Relaxed structures from a DFT study of these cases:
- solid Co(C8H15N2O)2 (C8H15N2O has SMILES CC([O-])=C(C)N=NC(C)(C)C); molecular crystal
- gaseous Co(C8H15N2O)2 (C8H15N2O has SMILES CC([O-])=C(C)N=NC(C)(C)C)

They can include metastable forms, forms that only their symmetry keeps from distorting, and reference structures, such as a clean host or a free molecule. Many lattices were held, and may come from another functional.

The crystal (Co(C8H15N2O)2, net moment 18 μB), relaxed in rev-vdW-DF2 with the lattice free:
{"group": "P2_12_12", "cell": {"a": 8.045, "b": 30.929, "c": 11.102}, "sites": [["C", "4c", 0.094, 0.2466, 0.467], ["C", "4c", 0.1274, 0.1467, 0.1711], ["C", "4c", 0.1284, 0.4377, 0.2443], ["C", "4c", 0.132, 0.0962, 0.6809], ["C", "4c", 0.136, 0.4191, 0.7073], ["C", "4c", 0.149, 0.8973, 0.4471], ["C", "4c", 0.1511, 0.2323, 0.9537], ["C", "4c", 0.1557, 0.5826, 0.4821], ["C", "4c", 0.1627, 0.2696, 0.8638], ["C", "4c", 0.174, 0.0665, 0.1734], ["C", "4c", 0.1916, 0.312, 0.9318], ["C", "4c", 0.1943, 0.1423, 0.6858], ["C", "4c", 0.196, 0.7614, 0.2265], ["C", "4c", 0.201, 0.6118, 0.9915], ["C", "4c", 0.2035, 0.3867, 0.631], ["C", "4c", 0.2076, 0.7653, 0.7012], ["C", "4c", 0.2086, 0.0668, 0.6001], ["C", "4c", 0.2145, 0.3099, 0.2958], ["C", "4c", 0.2146, 0.4634, 0.7089], ["C", "4c", 0.215, 0.9138, 0.9406], ["C", "4c", 0.2263, 0.9478, 0.841], ["C", "4c", 0.2315, 0.2342, 0.3819], ["C", "4c", 0.2477, 0.9927, 0.8969], ["C", "4c", 0.2497, 0.6104, 0.8579], ["Co", "2a", 0, 0, 0.6841], ["Co", "4c", 0.0439, 0.6722, 0.7101], ["H", "4c", 0.0086, 0.737, 0.4203], ["H", "4c", 0.0098, 0.4373, 0.1946], ["H", "4c", 0.0171, 0.1437, 0.1129], ["H", "4c", 0.0449, 0.237, 0.0149], ["H", "4c", 0.0468, 0.2176, 0.513], ["H", "4c", 0.049, 0.9129, 0.395], ["H", "4c", 0.0516, 0.0633, 0.1298], ["H", "4c", 0.0606, 0.6011, 0.433], ["H", "4c", 0.0764, 0.7577, 0.1792], ["H", "4c", 0.0869, 0.1454, 0.2658], ["H", "4c", 0.0886, 0.3185, 0.9948], ["H", "4c", 0.0928, 0.3098, 0.2493], ["H", "4c", 0.0976, 0.5549, 0.5276], ["H", "4c", 0.1016, 0.8677, 0.4896], ["H", "4c", 0.1017, 0.9187, 0.9945], ["H", "4c", 0.1059, 0.1621, 0.7374], ["H", "4c", 0.1092, 0.5863, 0.0107], ["H", "4c", 0.1197, 0.4623, 0.3162], ["H", "4c", 0.1357, 0.201, 0.9087], ["H", "4c", 0.1373, 0.485, 0.764], ["H", "4c", 0.1379, 0.4934, 0.0485], ["H", "4c", 0.1403, 0.2696, 0.5351], ["H", "4c", 0.1424, 0.0007, 0.9562], ["H", "4c", 0.1466, 0.6433, 0.0153], ["H", "4c", 0.147, 0.4057, 0.2859], ["H", "4c", 0.1573, 0.0631, 0.2715], ["H", "4c", 0.1588, 0.9632, 0.2527], ["H", "4c", 0.1769, 0.4168, 0.9989], ["H", "4c", 0.1826, 0.1788, 0.1545], ["H", "4c", 0.1829, 0.6446, 0.2696], ["H", "4c", 0.1842, 0.9205, 0.5185], ["H", "4c", 0.1845, 0.7884, 0.2904], ["H", "4c", 0.189, 0.1064, 0.951], ["H", "4c", 0.1929, 0.8098, 0.0152], ["H", "4c", 0.1937, 0.3231, 0.3868], ["H", "4c", 0.2025, 0.832, 0.7531], ["H", "4c", 0.2027, 0.3398, 0.87], ["H", "4c", 0.2068, 0.6047, 0.551], ["H", "4c", 0.2085, 0.1567, 0.5955], ["H", "4c", 0.2114, 0.8809, 0.9038], ["H", "4c", 0.221, 0.7315, 0.2773], ["H", "4c", 0.2246, 0.4777, 0.6179], ["H", "4c", 0.2347, 0.7316, 0.9915], ["H", "4c", 0.242, 0.5182, 0.1724], ["H", "4c", 0.2461, 0.54, 0.8574], ["N", "4c", 0.0009, 0.9115, 0.7528], ["N", "4c", 0.0037, 0.5839, 0.7747], ["N", "4c", 0.006, 0.2747, 0.791], ["N", "4c", 0.0713, 0.9488, 0.7651], ["N", "4c", 0.0741, 0.7611, 0.7745], ["N", "4c", 0.0964, 0.618, 0.7827], ["O", "4c", 0.1442, 0.348, 0.6199], ["O", "4c", 0.1676, 0.0265, 0.5874], ["O", "4c", 0.2087, 0.6957, 0.6047]]}

A free molecule (16 C, 1 Co, 30 H, 4 N and 2 O atoms, net moment 3 μB), relaxed in rev-vdW-DF2:
53
pbc="F F F"
H 2.184 -3.709 -2.644
H 3.311 -4.089 -1.318
H 3.682 -2.766 -2.439
H -2.157 3.689 2.694
H -1.761 2.892 4.237
H -3.206 2.399 3.335
H 4.55 -1.224 1.071
H 4.799 -1.569 -0.671
H 4.423 -2.896 0.435
H -1.63 -1.031 4.43
H -2.954 0.143 4.146
H -1.516 0.651 5.041
H -0.82 -1.907 -3.319
H -1.26 -0.239 -2.851
H -2.541 -1.443 -3.156
H -2.449 -1.136 0.614
H -3.476 -0.941 -0.832
H -2.169 0.226 -0.51
H -1.209 -3.831 -1.683
H -2.92 -3.352 -1.463
H -1.839 -3.49 -0.047
H 2.288 1.26 -0.918
H 1.799 2.237 -2.328
H 0.885 0.766 -1.909
H 0.658 4.257 0.644
H 1.72 4.279 -0.797
H 2.138 3.259 0.61
H -0.324 3.657 -2.241
H -1.356 3.588 -0.781
H -1.245 2.175 -1.869
N 0.756 -2.266 -1.328
N -0.754 2.264 1.331
O 2.182 -0.75 0.789
O -0.531 -0.525 2.321
C 2.073 -2.311 -1.034
C -1.331 1.737 2.433
C 2.741 -1.602 -0.002
C -1.197 0.409 2.912
N -0.109 -1.515 -0.727
N -0.011 1.608 0.501
C 2.86 -3.268 -1.901
C -2.159 2.726 3.221
C 4.214 -1.835 0.224
C -1.861 0.017 4.208
C -1.531 -1.301 -2.74
C -2.45 -0.838 -0.445
C -1.891 -3.191 -1.106
C 1.423 1.631 -1.489
C 1.305 3.644 0.001
C -0.679 3.009 -1.425
C -1.503 -1.716 -1.264
C 0.509 2.485 -0.609
Co 0.342 -0.264 0.644
